Relaxed structures from a DFT study of P on Cd's site in Mg3CdTe4 (P-43m)

They can include metastable forms and reference structures, such as a clean host or a free molecule. Learned potentials proposed many of the starting structures, and made any amorphous part.

A periodic cell (Cd11Mg36PTe48, charge -1), relaxed in r2SCAN+rVV10:
96
Lattice="6.4584 12.9167 6.4584 6.4584 6.4584 -12.9167 -6.4584 12.9167 -6.4584" pbc="T T T"
P 1.39 20.895 -17.548
Mg -0.006 16.186 -16.165
Te 1.634 17.81 -14.615
Te 4.8 27.491 -14.549
Mg 3.202 16.206 -12.974
Cd -0.031 19.389 -12.966
Cd 0.001 12.928 -12.925
Cd 6.364 12.949 -12.944
Mg 3.232 22.581 -12.931
Te 4.814 11.272 -11.282
Te 1.669 14.569 -11.339
Te -1.63 17.74 -11.312
Te 4.835 17.721 -11.286
Te 1.636 20.982 -11.295
Te 4.83 24.184 -11.297
Mg 6.524 9.608 -9.775
Mg 3.259 6.465 -9.703
Mg 3.215 12.91 -9.715
Mg 9.656 12.878 -9.659
Mg -3.165 12.958 -9.671
Mg -0.03 16.074 -9.713
Mg 6.474 16.115 -9.701
Mg 3.233 19.355 -9.699
Mg -0.008 22.56 -9.698
Mg 6.469 22.594 -9.701
Mg 3.234 25.824 -9.702
Te 4.789 8.129 -8.096
Te 8.068 11.244 -8.077
Te 1.627 11.286 -8.114
Te 4.825 14.536 -8.104
Te -1.697 14.646 -8.133
Te 1.641 17.701 -8.129
Te 8.09 17.722 -8.093
Te 4.823 21 -8.111
Te 1.627 24.178 -8.123
Te 8.095 24.195 -8.112
Te 4.82 27.479 -8.12
Te 11.318 20.956 -8.047
Cd -0.094 12.994 -6.62
Mg -3.244 9.743 -6.484
Mg 3.202 9.694 -6.475
Cd 6.469 12.908 -6.461
Mg 3.22 16.119 -6.465
Cd 0.024 19.328 -6.49
Cd 6.462 19.373 -6.463
Mg 3.224 22.594 -6.473
Mg 9.702 22.601 -6.474
Mg -6.282 13.065 -6.363
Mg 9.732 16.192 -6.429
Te -3.963 16.431 -5.706
Te -1.653 11.354 -4.872
Te 1.638 14.487 -4.869
Te 11.358 17.831 -4.875
Te 4.814 24.194 -4.863
Te 1.612 8.103 -4.826
Te 4.835 11.256 -4.832
Te 8.11 14.562 -4.833
Te 4.815 17.732 -4.839
Te 1.622 21.01 -4.827
Te 8.093 21.01 -4.835
Te -1.444 17.805 -4.602
Mg -3.351 13.052 -3.417
Mg 3.216 6.432 -3.258
Mg -0.047 9.736 -3.283
Mg 3.227 12.884 -3.259
Mg 6.455 22.622 -3.254
Mg 0.1 16.034 -3.159
Mg 6.456 16.14 -3.243
Mg 3.226 19.371 -3.241
Mg 0.008 22.624 -3.204
Te 1.416 4.899 -1.794
Te -1.686 8.154 -1.688
Te -1.666 14.507 -1.664
Te 4.817 14.53 -1.662
Te 8.089 17.747 -1.665
Te 4.804 21.033 -1.657
Te 4.81 8.049 -1.634
Te 1.635 11.258 -1.65
Te 1.658 17.738 -1.616
Te 1.609 24.276 -1.629
Mg 3.218 9.657 -0.004
Cd -0.013 12.895 -0.026
Cd 6.46 12.9 -0.02
Mg 3.23 16.118 -0.012
Mg 9.675 16.149 -0.013
Cd -0.014 19.387 -0.019
Cd 6.454 19.395 -0.034
Te 1.63 8.048 1.614
Te 4.819 11.265 1.617
Te 1.641 14.522 1.627
Te 8.086 14.532 1.606
Te 4.791 17.755 1.584
Te 1.622 21.034 1.607
Mg 6.36 16.08 3.148
Mg 3.249 12.901 3.248
Mg 3.208 19.389 3.201

A periodic cell (Cd11Mg36PTe48, charge -3), relaxed in r2SCAN+rVV10:
96
Lattice="6.4584 12.9167 6.4584 6.4584 6.4584 -12.9167 -6.4584 12.9167 -6.4584" pbc="T T T"
P 0.696 20.091 -17.175
Mg 2.968 19.576 -16.312
Mg 0.022 16.237 -16.123
Te 4.771 20.977 -14.552
Te 4.777 27.424 -14.589
Te 4.829 14.529 -14.535
Te 1.709 17.689 -14.459
Cd 0 19.372 -12.969
Mg 3.306 9.661 -12.889
Cd 0.026 12.926 -12.892
Mg 3.249 16.089 -12.868
Mg -3.216 16.168 -12.891
Cd 6.414 19.397 -12.924
Mg 3.219 22.601 -12.929
Te 4.909 11.221 -11.264
Te 8.067 14.477 -11.296
Te 4.844 17.721 -11.253
Te -1.615 17.764 -11.278
Te 1.64 21.01 -11.265
Te 8.096 20.991 -11.256
Te 4.831 24.196 -11.267
Te 8.08 27.485 -11.273
Te 1.681 14.501 -11.235
Mg 6.645 9.444 -9.846
Mg 3.373 6.474 -9.672
Mg 0.012 9.674 -9.669
Mg 3.276 12.824 -9.691
Mg -0.024 16.091 -9.672
Mg 6.464 16.076 -9.701
Mg 3.239 19.366 -9.685
Mg 9.713 19.369 -9.656
Mg 6.479 22.61 -9.668
Mg 3.247 25.838 -9.66
Mg -3.161 12.989 -9.636
Te 8.046 11.238 -8.088
Te 1.605 11.294 -8.069
Te 4.799 14.535 -8.069
Te -1.733 14.706 -8.09
Te 1.645 17.749 -8.107
Te 8.075 17.708 -8.1
Te 4.844 21.003 -8.077
Te 1.634 24.197 -8.081
Te 8.126 24.183 -8.068
Te 4.847 27.48 -8.078
Te 4.774 8.18 -7.985
Cd -0.15 13.02 -6.588
Cd 6.427 12.841 -6.465
Mg 9.589 16.012 -6.467
Cd -0.003 6.477 -6.44
Mg 3.151 9.704 -6.395
Mg -3.253 9.779 -6.416
Mg 3.181 16.135 -6.441
Mg 12.861 19.318 -6.401
Cd 0.02 19.397 -6.424
Cd 6.488 19.362 -6.425
Mg 3.254 22.619 -6.442
Te -4.014 15.383 -5.056
Te -1.617 17.761 -4.957
Te 11.145 17.576 -4.868
Te 1.557 8.133 -4.771
Te 4.771 11.293 -4.769
Te -1.693 11.392 -4.804
Te 1.57 14.545 -4.829
Te 8.011 14.484 -4.773
Te 4.806 17.742 -4.804
Te 8.13 20.992 -4.797
Te 1.671 21.056 -4.797
Te 4.841 24.199 -4.812
Mg -0.149 16.172 -3.301
Mg -3.212 19.229 -3.305
Mg 0.067 3.3 -3.189
Mg 3.167 6.439 -3.219
Mg -3.227 6.47 -3.231
Mg 6.446 9.686 -3.23
Mg -0.099 9.751 -3.228
Mg 3.155 12.942 -3.221
Mg 6.459 16.169 -3.189
Mg 3.202 19.378 -3.188
Mg 0.001 22.611 -3.188
Te 4.826 8.098 -1.653
Te 1.776 4.735 -1.639
Te 1.614 11.271 -1.605
Te 4.796 14.553 -1.626
Te 1.587 17.708 -1.645
Te 8.114 17.778 -1.629
Te 4.791 21.035 -1.603
Te 1.607 24.256 -1.63
Cd 0.078 6.296 -0.132
Mg 3.202 9.624 0.01
Cd 6.444 12.921 0.019
Mg 3.194 16.154 0.006
Cd -0.007 19.394 -0.011
Te 4.806 11.254 1.63
Te 8.087 14.547 1.622
Te 4.805 17.73 1.627
Te 4.878 14.526 4.822

A periodic cell (Cd11Mg36PTe48, charge -2, net moment 1 μB), relaxed in r2SCAN+rVV10:
96
Lattice="6.4584 12.9167 6.4584 6.4584 6.4584 -12.9167 -6.4584 12.9167 -6.4584" pbc="T T T"
Mg 0.056 19.348 -19.257
P 0.997 20.332 -17.198
Mg 3.069 19.378 -16.241
Mg 0.004 16.172 -16.148
Te 1.637 17.684 -14.486
Cd -0.039 19.4 -12.971
Mg 3.23 22.598 -12.975
Mg 3.278 9.664 -12.928
Cd 0.031 12.909 -12.929
Mg -3.209 16.148 -12.903
Mg 3.249 16.11 -12.906
Te 4.86 11.256 -11.309
Te 1.679 14.511 -11.289
Te -1.606 17.747 -11.295
Te 4.853 17.746 -11.309
Te 1.647 21.013 -11.313
Te 4.839 24.188 -11.318
Mg 6.578 9.559 -9.83
Mg 3.293 6.475 -9.663
Mg 0.021 9.682 -9.695
Mg 3.264 12.856 -9.713
Mg -0.001 16.078 -9.696
Mg 6.484 16.115 -9.738
Mg 3.233 19.366 -9.722
Mg 0.011 22.608 -9.719
Mg 6.473 22.598 -9.714
Mg 3.249 25.827 -9.712
Mg -3.124 12.977 -9.646
Te 1.625 11.293 -8.096
Te 8.093 11.263 -8.138
Te 4.831 14.545 -8.122
Te -1.691 14.694 -8.101
Te 1.657 17.74 -8.135
Te 8.096 17.735 -8.127
Te 4.836 21.004 -8.117
Te 1.65 24.2 -8.114
Te 8.118 24.175 -8.116
Te 4.834 27.456 -8.103
Te 4.77 8.178 -8.048
Cd -0.082 13.029 -6.607
Cd 0.007 6.464 -6.454
Mg -3.232 9.74 -6.473
Cd 6.471 12.877 -6.506
Mg 3.219 16.135 -6.486
Mg 9.665 16.112 -6.478
Cd 0.038 19.39 -6.471
Cd 6.477 19.37 -6.47
Mg 3.259 22.618 -6.472
Mg 3.176 9.711 -6.424
Te -4.199 15.728 -5.383
Te -1.642 11.356 -4.868
Te 1.625 14.547 -4.857
Te -1.57 17.779 -4.903
Te 1.6 8.113 -4.801
Te 4.819 11.301 -4.823
Te 8.074 14.525 -4.834
Te 4.825 17.736 -4.842
Te 11.23 17.688 -4.847
Te 8.116 20.994 -4.831
Te 1.674 21.053 -4.826
Te 4.849 24.195 -4.838
Mg -0.055 9.735 -3.264
Mg 3.213 12.941 -3.253
Mg -0.033 16.19 -3.308
Mg -3.184 19.311 -3.319
Mg 0.061 3.255 -3.196
Mg 3.223 6.449 -3.241
Mg 6.474 16.154 -3.237
Mg 3.226 19.375 -3.238
Mg 0.029 22.636 -3.219
Te 1.722 4.797 -1.675
Te -1.639 8.097 -1.665
Te 4.847 8.11 -1.668
Te 1.636 11.284 -1.658
Te -1.677 14.542 -1.731
Te -1.647 21.017 -1.677
Te 4.833 14.552 -1.648
Te 1.639 17.725 -1.646
Te 8.108 17.746 -1.636
Te 4.82 21.015 -1.639
Te 1.629 24.269 -1.629
Cd 0.04 6.365 -0.129
Cd -0.026 12.947 -0.069
Mg 3.221 9.661 -0.022
Cd 6.481 12.924 0.001
Mg 3.238 16.149 -0.009
Cd 0 19.395 -0.044
Te 1.626 8.05 1.584
Te 4.825 11.274 1.609
Te 1.648 14.531 1.618
Te 8.113 14.537 1.631
Te 4.834 17.721 1.63
Te 1.634 21.023 1.609
Mg 3.282 12.933 3.244
Mg 3.234 19.379 3.198
Te 4.916 14.504 4.87

A periodic cell (Cd11Mg36PTe48, net moment 1 μB), relaxed in r2SCAN+rVV10:
96
Lattice="6.4584 12.9167 6.4584 6.4584 6.4584 -12.9167 -6.4584 12.9167 -6.4584" pbc="T T T"
P 0.345 19.016 -19.016
Te 1.641 21.028 -17.691
Mg 3.247 12.887 -16.125
Mg 0.032 16.112 -16.107
Mg 3.243 19.363 -16.116
Mg 3.228 25.823 -16.13
Te 4.824 14.544 -14.538
Te 1.642 17.735 -14.528
Te 4.836 20.999 -14.528
Te 4.835 27.447 -14.531
Cd 0.027 12.888 -12.906
Cd 6.462 12.906 -12.903
Mg -3.22 16.126 -12.898
Mg 3.24 16.137 -12.897
Cd 0.007 19.363 -12.889
Cd 6.479 19.369 -12.889
Mg 3.242 22.591 -12.891
Cd 6.476 25.811 -12.894
Te 4.809 11.278 -11.279
Te 1.64 14.544 -11.267
Te 8.099 14.545 -11.266
Te -1.633 17.728 -11.264
Te 4.833 17.731 -11.266
Te 1.644 20.999 -11.26
Te 8.119 20.983 -11.25
Te 4.843 24.178 -11.258
Te 8.111 27.449 -11.261
Mg 3.215 6.478 -9.658
Mg 0.014 9.669 -9.674
Mg 6.419 9.713 -9.65
Mg -3.219 12.924 -9.698
Mg 3.231 12.909 -9.673
Mg 0 16.13 -9.674
Mg 6.469 16.14 -9.668
Mg 3.24 19.362 -9.67
Mg 0.005 22.594 -9.671
Mg 6.489 22.585 -9.665
Mg 3.246 25.813 -9.667
Te 4.823 8.085 -8.06
Te 1.639 11.273 -8.078
Te 8.099 11.27 -8.068
Te -1.637 14.534 -8.074
Te 4.826 14.546 -8.079
Te 1.638 17.725 -8.083
Te 8.107 17.741 -8.089
Te 4.836 20.997 -8.08
Te 1.643 24.185 -8.078
Te 8.125 24.168 -8.065
Te 4.838 27.446 -8.07
Mg 9.684 16.134 -6.467
Mg -3.228 16.152 -6.465
Cd 0.001 19.359 -6.451
Mg 9.758 22.53 -6.488
Cd 0.001 6.436 -6.432
Mg -3.214 9.661 -6.442
Mg 3.221 9.681 -6.431
Cd 0.008 12.906 -6.443
Cd 6.461 12.919 -6.436
Mg 3.233 16.136 -6.441
Cd 6.473 19.363 -6.443
Mg 3.239 22.588 -6.446
Te 1.631 8.084 -4.801
Te -1.64 11.281 -4.818
Te 4.829 11.275 -4.806
Te 1.64 14.54 -4.806
Te 8.114 14.547 -4.799
Te -1.634 17.722 -4.802
Te 4.832 17.728 -4.81
Te 11.285 17.714 -4.775
Te 1.644 20.988 -4.809
Te 8.106 21.009 -4.82
Te 4.831 24.183 -4.806
Mg 3.228 6.445 -3.213
Mg -0.008 9.682 -3.217
Mg 3.232 12.907 -3.21
Mg 0.01 16.133 -3.206
Mg 6.461 16.134 -3.21
Mg 3.239 19.355 -3.209
Mg -0.027 22.575 -3.249
Te 1.66 24.152 -1.658
Te 1.627 4.814 -1.632
Te 4.826 8.082 -1.624
Te 1.633 11.27 -1.627
Te 4.828 14.539 -1.619
Te 1.65 17.719 -1.612
Te 8.107 17.725 -1.621
Te 4.838 20.99 -1.622
Mg 3.229 9.679 0.009
Cd 6.465 12.904 0.016
Mg 3.243 16.128 0.035
Te 4.814 11.277 1.639
Te 8.09 14.549 1.646
Te 4.848 17.71 1.667
Mg 3.3 12.947 3.3
Mg 6.426 16.075 3.299
Te 4.946 14.431 4.946

A periodic cell (Cd11Mg36PTe48, charge +2, net moment 1 μB), relaxed in r2SCAN+rVV10:
96
Lattice="6.4584 12.9167 6.4584 6.4584 6.4584 -12.9167 -6.4584 12.9167 -6.4584" pbc="T T T"
P 0.001 19.376 -19.366
Te 1.533 20.905 -17.834
Mg 3.243 12.905 -16.124
Mg 0.079 16.117 -16.108
Mg 3.26 19.29 -16.108
Te 4.811 14.569 -14.555
Te 4.802 21.002 -14.568
Te 1.624 17.748 -14.521
Te 4.828 27.445 -14.54
Cd 0.001 12.921 -12.903
Cd 6.459 12.973 -12.91
Mg 3.236 16.145 -12.893
Mg -3.218 16.158 -12.913
Cd -0.002 19.376 -12.86
Cd 6.46 19.366 -12.911
Mg 3.223 22.588 -12.906
Cd 6.457 25.785 -12.911
Mg 3.2 9.716 -12.826
Te 4.836 11.307 -11.287
Te 1.629 14.551 -11.275
Te 8.106 14.569 -11.265
Te -1.645 17.732 -11.259
Te 4.822 17.752 -11.275
Te 1.637 21.012 -11.262
Te 8.116 21.008 -11.252
Te 4.821 24.178 -11.273
Te 8.087 27.439 -11.277
Mg 3.2 6.536 -9.652
Mg -0.009 9.701 -9.666
Mg 6.379 9.714 -9.655
Mg 3.228 12.93 -9.674
Mg 9.677 12.909 -9.694
Mg -3.204 12.991 -9.705
Mg 6.444 16.146 -9.691
Mg 0.012 16.157 -9.676
Mg 9.658 19.298 -9.708
Mg 3.218 19.367 -9.671
Mg 6.451 22.591 -9.673
Mg 3.234 25.822 -9.691
Te 4.831 8.083 -8.068
Te 8.098 11.248 -8.118
Te 1.651 11.272 -8.097
Te -1.617 14.539 -8.078
Te 4.832 14.554 -8.089
Te 1.623 17.748 -8.064
Te 8.07 17.752 -8.078
Te 4.804 21.018 -8.085
Te 1.642 24.195 -8.099
Te 8.11 24.171 -8.077
Te 4.827 27.486 -8.115
Te 11.38 20.913 -7.983
Cd 0.051 12.917 -6.453
Cd 6.472 12.919 -6.472
Mg 3.23 16.144 -6.457
Mg 9.662 16.124 -6.533
Mg -3.203 16.172 -6.531
Cd 6.408 19.378 -6.451
Mg 3.211 22.603 -6.45
Cd 0.007 6.46 -6.447
Mg -3.198 9.656 -6.366
Mg 3.234 9.698 -6.438
Cd -0.018 19.379 -6.439
Te 11.386 17.843 -4.915
Te 1.637 8.091 -4.821
Te -1.609 11.289 -4.825
Te 4.847 11.29 -4.83
Te 1.649 14.553 -4.813
Te 8.131 14.574 -4.83
Te -1.664 17.707 -4.815
Te 4.812 17.738 -4.81
Te 1.623 21.03 -4.778
Te 8.067 21.006 -4.819
Te 4.792 24.204 -4.798
Mg 0.079 3.255 -3.246
Mg 3.237 6.471 -3.221
Mg 0.019 9.685 -3.213
Mg 6.453 9.685 -3.222
Mg 3.241 12.908 -3.234
Mg 0.005 16.13 -3.231
Mg 6.457 16.143 -3.239
Mg 3.22 19.363 -3.216
Mg -0.078 22.582 -3.245
Te 8.11 17.744 -1.658
Te 1.623 4.847 -1.616
Te 4.822 8.097 -1.619
Te 1.639 11.293 -1.63
Te 4.823 14.558 -1.644
Te 1.636 17.719 -1.631
Te 4.795 21.026 -1.621
Te 1.539 24.295 -1.521
Mg 3.223 9.691 -0.004
Cd 6.46 12.919 -0.043
Mg 3.236 16.133 0.001
Te 4.835 11.296 1.623
Te 8.088 14.546 1.62
Te 4.832 17.712 1.66

A periodic cell (Cd5Mg18PTe24, charge +3), relaxed in HSE06:
48
Lattice="6.4584 -6.4584 6.4584 6.4584 -6.4584 -6.4584 6.4584 12.9167 0" pbc="T T T"
P 12.913 6.46 -6.438
Te 7.913 -5.012 -4.989
Te 11.456 5.013 -4.99
Te 11.259 -1.694 -4.838
Te 8.114 1.694 -4.838
Mg 9.689 0.002 -3.294
Mg 9.75 -6.582 -3.196
Mg 6.343 -3.167 -3.207
Mg 13.028 3.17 -3.209
Mg 9.623 6.585 -3.198
Te 11.224 -4.811 -1.693
Te 8.116 -1.68 -1.72
Te 11.259 1.683 -1.718
Te 8.149 4.81 -1.698
Te 4.794 -4.787 -1.617
Te 14.478 -1.605 -1.603
Te 4.895 1.605 -1.602
Te 14.577 4.79 -1.618
Te 1.452 -1.452 -1.426
Te 17.916 1.452 -1.423
Mg 16.085 -3.265 -0.133
Mg 3.285 3.262 -0.13
Cd 6.457 -6.458 -0.01
Cd 12.884 -6.352 -0.004
Mg 9.7 -3.201 -0.018
Cd 6.553 -0.061 -0.007
Cd 12.822 0.059 -0.006
Mg 9.671 3.202 -0.019
Cd 6.49 6.347 -0.007
Mg 9.651 -9.633 0.147
Mg 9.718 9.637 0.145
Te 8.087 -4.824 1.595
Te 11.26 -1.613 1.631
Te 8.11 1.615 1.631
Te 11.281 4.828 1.594
Te 11.246 -8.012 1.669
Te 4.884 -1.689 1.669
Te 14.486 1.693 1.669
Te 8.123 8.014 1.666
Mg 9.71 -6.301 3.231
Mg 6.607 -3.206 3.232
Mg 12.905 -3.202 3.2
Mg 9.684 0 3.241
Mg 6.465 3.203 3.202
Mg 12.759 3.208 3.23
Mg 9.658 6.304 3.228
Te 8.06 -1.588 4.881
Te 11.311 1.586 4.88

A periodic cell (Cd5Mg18PTe24, charge +2, net moment 1 μB), relaxed in HSE06:
48
Lattice="6.4584 -6.4584 6.4584 6.4584 -6.4584 -6.4584 6.4584 12.9167 0" pbc="T T T"
P 6.462 -6.462 -6.453
Te 7.972 -4.955 -4.94
Te 11.405 4.955 -4.941
Te 11.265 -1.677 -4.838
Te 8.108 1.678 -4.84
Mg 9.686 0.002 -3.279
Mg 9.723 -6.548 -3.226
Mg 6.383 -3.199 -3.23
Mg 12.999 3.198 -3.236
Mg 9.654 6.543 -3.223
Te 11.236 -4.821 -1.685
Te 8.106 -1.672 -1.701
Te 11.273 1.674 -1.705
Te 8.139 4.817 -1.684
Te 4.811 -4.806 -1.628
Te 14.506 -1.618 -1.617
Te 4.871 1.614 -1.614
Te 14.574 4.796 -1.627
Te 11.401 -11.403 -1.495
Te 1.526 -1.524 -1.501
Mg 16.12 -3.241 -0.084
Mg 3.257 3.239 -0.083
Cd 12.893 -6.384 -0.01
Mg 9.692 -3.216 -0.015
Cd 6.525 -0.044 -0.009
Cd 12.851 0.038 -0.016
Mg 9.684 3.212 -0.016
Cd 6.486 6.38 -0.006
Cd 12.922 6.451 -0.005
Mg 9.671 -9.66 0.095
Mg 9.712 9.653 0.089
Te 8.092 -4.832 1.612
Te 11.266 -1.619 1.625
Te 8.109 1.62 1.627
Te 11.288 4.823 1.612
Te 11.258 -8.04 1.654
Te 4.873 -1.681 1.656
Te 14.507 1.672 1.653
Te 8.126 8.035 1.653
Mg 9.7 -6.364 3.24
Mg 6.56 -3.226 3.24
Mg 12.909 -3.209 3.207
Mg 9.689 0.002 3.237
Mg 6.463 3.209 3.206
Mg 12.824 3.219 3.24
Mg 9.682 6.357 3.238
Te 8.073 -1.604 4.862
Te 11.307 1.602 4.865

A periodic cell (Cd5Mg18PTe24, charge +1), relaxed in HSE06:
48
Lattice="6.4584 -6.4584 6.4584 6.4584 -6.4584 -6.4584 6.4584 12.9167 0" pbc="T T T"
Te 8.02 -4.895 -4.882
Te 11.357 4.898 -4.895
Te 11.271 -1.656 -4.827
Te 8.105 1.655 -4.822
Mg 9.697 -6.5 -3.229
Mg 6.417 -3.215 -3.233
Mg 9.692 0 -3.24
Mg 12.964 3.22 -3.236
Mg 9.682 6.503 -3.235
Te 11.256 -4.826 -1.655
Te 8.094 -1.656 -1.664
Te 11.287 1.661 -1.666
Te 8.123 4.824 -1.665
Te 8.101 -8.102 -1.626
Te 4.813 -4.809 -1.629
Te 14.53 -1.626 -1.621
Te 4.837 1.625 -1.622
Te 17.799 1.571 -1.567
Te 8.013 11.347 -1.559
Mg 9.683 -9.676 0.043
Cd 6.455 -6.454 -0.002
Cd 12.906 -6.418 0.006
Mg 9.689 -3.223 -0.003
Mg 16.136 -3.233 -0.038
Cd 6.485 -0.018 -0.006
Cd 12.89 0.023 0
P 19.368 0.005 0
Mg 3.231 3.229 -0.032
Mg 9.685 3.222 -0.007
Cd 6.47 6.412 -0.006
Mg 9.688 9.68 0.043
Te 11.262 -8.063 1.648
Te 8.086 -4.825 1.627
Te 4.843 -1.657 1.646
Te 11.275 -1.625 1.632
Te 8.096 1.629 1.631
Te 11.282 4.828 1.623
Te 8.105 8.063 1.638
Te 14.531 1.662 1.65
Mg 9.678 -6.412 3.242
Mg 6.503 -3.226 3.24
Mg 12.912 -3.221 3.224
Mg 9.681 -0.003 3.232
Mg 6.456 3.219 3.225
Mg 12.858 3.225 3.239
Mg 9.682 6.41 3.235
Te 8.077 -1.619 4.85
Te 11.289 1.613 4.847

A periodic cell (Cd5Mg18PTe24, net moment 1 μB), relaxed in HSE06:
48
Lattice="6.4584 -6.4584 6.4584 6.4584 -6.4584 -6.4584 6.4584 12.9167 0" pbc="T T T"
P 6.778 -6.78 -6.124
Te 8.066 -4.8 -4.789
Te 11.259 -1.638 -4.839
Te 8.1 1.663 -4.831
Te 11.298 4.824 -4.806
Mg 9.686 -6.451 -3.219
Mg 6.382 -3.178 -3.23
Mg 9.686 0.016 -3.24
Mg 12.95 3.214 -3.219
Mg 9.667 6.511 -3.239
Te 8.069 -1.616 -1.658
Te 14.561 -1.618 -1.663
Te 8.096 4.826 -1.666
Te 8.104 -8.094 -1.632
Te 11.274 -4.801 -1.635
Te 4.797 1.64 -1.639
Te 11.292 1.633 -1.638
Te 11.282 8.091 -1.629
Mg 9.744 -9.73 -0.067
Cd 6.47 -6.468 -0.001
Cd 12.912 -6.431 0.003
Mg 9.661 -3.209 -0.013
Mg 16.147 -3.216 -0.043
Cd 6.439 0.006 -0.004
Cd 12.931 -0.01 -0.008
Mg 3.188 3.247 -0.034
Mg 9.686 3.233 -0.019
Cd 6.464 6.437 -0.004
Mg 9.678 9.683 0.005
Te 11.237 -8.054 1.612
Te 8.05 -4.782 1.624
Te 4.803 -1.623 1.63
Te 11.269 -1.622 1.621
Te 8.082 1.644 1.617
Te 14.546 1.664 1.608
Te 11.257 4.845 1.617
Te 8.094 8.076 1.627
Mg 9.642 -6.412 3.203
Mg 12.893 -3.223 3.218
Mg 9.666 0.004 3.219
Mg 6.453 3.241 3.218
Mg 12.866 3.224 3.189
Mg 6.373 -3.257 3.272
Mg 9.744 6.524 3.27
Te 8.052 -1.617 4.807
Te 11.284 1.619 4.82
Te 14.539 4.798 4.798
Te 4.927 -4.921 4.918

A periodic cell (Cd5Mg18PTe24, charge -1), relaxed in HSE06 with forces of up to 0.13 eV/Å left:
48
Lattice="6.4584 -6.4584 6.4584 6.4584 -6.4584 -6.4584 6.4584 12.9167 0" pbc="T T T"
Mg 6.647 -6.29 -6.368
Te 9.003 -2.922 -5.716
Te 8.166 1.574 -4.914
Te 11.402 4.896 -4.87
P 7.881 -4.901 -4.661
Te 11.5 -1.597 -4.61
Mg 9.574 -6.304 -3.422
Mg 6.554 -3.29 -3.325
Mg 6.519 3.1 -3.263
Mg 9.679 -0.054 -3.223
Mg 12.927 3.233 -3.233
Mg 9.748 6.463 -3.25
Te 8.13 -8.053 -1.704
Te 11.209 -4.802 -1.678
Te 4.825 1.71 -1.674
Te 8.145 4.785 -1.687
Te 4.814 -4.783 -1.634
Te 8.084 -1.658 -1.627
Te 14.639 -1.645 -1.585
Te 11.281 1.641 -1.635
Mg 9.707 -9.661 -0.051
Cd 6.475 -6.447 -0.061
Cd 6.403 0.06 -0.128
Cd 12.825 -6.44 -0.035
Mg 3.201 -3.194 -0.022
Mg 9.676 -3.212 0.012
Mg 16.262 -3.226 0.028
Cd 12.932 0.005 -0.017
Mg 9.697 3.218 0.028
Cd 6.522 6.396 -0.032
Te 11.285 -8.116 1.624
Te 8.099 -4.851 1.625
Te 11.356 -1.675 1.625
Te 4.777 -1.567 1.571
Te 8.137 1.554 1.631
Te 14.581 1.649 1.616
Te 11.317 4.829 1.622
Te 8.119 8.076 1.64
Mg 6.356 -3.265 3.111
Mg 9.741 -0.081 3.234
Mg 12.961 3.251 3.236
Mg 9.738 6.456 3.243
Mg 9.784 -6.427 3.255
Mg 6.594 3.125 3.323
Te 7.901 -1.604 4.696
Te 8.073 -8.011 4.841
Te 11.337 1.592 4.815
Te 4.886 -4.856 4.86

A periodic cell (Cd5Mg18PTe24, charge -2, net moment 1 μB), relaxed in HSE06:
48
Lattice="6.4584 -6.4584 6.4584 6.4584 -6.4584 -6.4584 6.4584 12.9167 0" pbc="T T T"
Mg 6.538 -6.445 -6.367
Te 8.745 -3.595 -5.402
Te 11.269 4.788 -4.877
P 7.496 -5.451 -4.313
Mg 6.614 -3.308 -3.381
Mg 9.563 -6.41 -3.331
Mg 9.74 -0.065 -3.308
Mg 6.507 3.162 -3.26
Mg 12.916 3.271 -3.214
Mg 9.788 6.492 -3.226
Te 11.251 -4.797 -1.727
Te 8.115 -1.636 -1.656
Te 14.607 -1.623 -1.66
Te 11.276 1.645 -1.65
Te 4.819 1.769 -1.657
Te 8.147 4.853 -1.691
Te 4.798 -4.712 -1.599
Te 14.581 4.788 -1.577
Cd 12.93 -6.509 -0.167
Cd 6.441 0.103 -0.159
Cd 6.48 -6.379 -0.061
Mg 9.759 -9.706 0.012
Mg 16.158 -3.283 -0.034
Mg 9.715 -3.207 -0.029
Mg 3.236 -3.117 0.029
Cd 12.95 0.017 -0.042
Mg 9.704 3.267 -0.014
Cd 6.552 6.508 -0.006
Te 11.335 -8.089 1.603
Te 14.565 -4.882 1.553
Te 8.125 -4.801 1.622
Te 11.35 -1.625 1.602
Te 4.856 -1.526 1.61
Te 14.589 1.635 1.637
Te 8.118 1.662 1.59
Te 4.932 4.898 1.564
Te 11.32 4.874 1.61
Te 8.154 8.167 1.671
Mg 9.834 -6.379 3.224
Mg 6.516 -3.122 3.206
Mg 9.711 0.015 3.183
Mg 6.458 3.291 3.157
Mg 12.985 3.305 3.212
Mg 9.762 6.512 3.249
Te 8.121 -7.981 4.817
Te 8.188 -1.62 4.766
Te 11.361 1.663 4.765
Te 4.954 -4.82 4.852

A periodic cell (Cd5Mg18PTe24, charge -3), relaxed in HSE06:
48
Lattice="6.4584 -6.4584 6.4584 6.4584 -6.4584 -6.4584 6.4584 12.9167 0" pbc="T T T"
Mg 6.472 -6.453 -6.445
Te 8.938 -3.946 -5.083
Te 8.081 1.564 -4.866
Te 11.201 4.708 -4.94
P 7.198 -5.691 -4.282
Mg 9.484 -6.194 -3.413
Mg 6.705 -3.409 -3.396
Mg 9.753 -0.066 -3.3
Mg 6.51 3.205 -3.254
Mg 12.951 3.368 -3.22
Mg 9.886 6.505 -3.249
Te 14.569 -1.632 -1.708
Te 11.308 1.676 -1.67
Te 4.814 1.809 -1.662
Te 8.178 4.897 -1.706
Te 8.207 -8.111 -1.552
Te 11.287 -4.819 -1.645
Te 8.105 -1.613 -1.631
Te 4.809 -4.688 -1.54
Cd 12.975 -6.56 -0.167
Cd 6.405 0.112 -0.155
Cd 6.525 -6.387 -0.068
Mg 16.082 -3.335 -0.073
Cd 12.966 0.033 -0.056
Mg 9.8 -9.706 0.04
Mg 9.732 -3.186 -0.021
Mg 9.701 3.274 -0.032
Cd 6.545 6.531 -0.016
Mg 3.239 -3.081 0.061
Te 4.889 4.924 1.484
Te 11.4 -8.119 1.647
Te 8.137 -4.779 1.633
Te 11.352 -1.581 1.603
Te 14.62 1.62 1.641
Te 8.087 1.705 1.58
Te 11.329 4.87 1.6
Te 4.823 -1.467 1.653
Te 8.137 8.19 1.669
Mg 6.349 3.293 3.126
Mg 9.871 -6.369 3.21
Mg 6.532 -3.054 3.201
Mg 9.649 0.032 3.166
Mg 13.002 3.298 3.2
Mg 9.746 6.515 3.222
Te 11.341 1.672 4.73
Te 8.132 -7.979 4.79
Te 4.936 -4.8 4.789
Te 8.252 -1.641 4.773
